Formula; Symmetry; Theory; Result
NaAu₂P; I4₁/amd; r2SCAN+rVV10; "density 8.84 g/cm³; energy above competing phases -20 meV/atom; cohesive energy 3.41 eV/atom"
Er₂NiGe₆; Amm2; r2SCAN; "density 8.18 g/cm³; energy above competing phases 18 meV/atom; states at Fermi level 0.22 per eV per atom"